With DFT (r2SCAN), we obtain for Ni5IrZn6 (space group Cmmm) a DOS at the Fermi level of 0.42 per eV per atom. With DFT (r2SCAN), we obtain for tetragonal NbMoPt14 (space group #123) an absorption cross section per unit volume of a small sphere in water from 400 to 700 nm of 9.3 μm²/μm³ and an absorption cross section per unit volume of a small sphere in water from 700 to 1350 nm of 2.2 μm²/μm³. Calculations on Lu13Ni6In (space group R-3m) with DFT (r2SCAN) yield a magnitude of e²qQ/h at the In site of 23.1 MHz and a highest In NQR frequency of 3.85 MHz. With DFT (r2SCAN), we obtain for rhombohedral KVSe2 (space group #166) a cell volume per atom of 24 Å3/atom.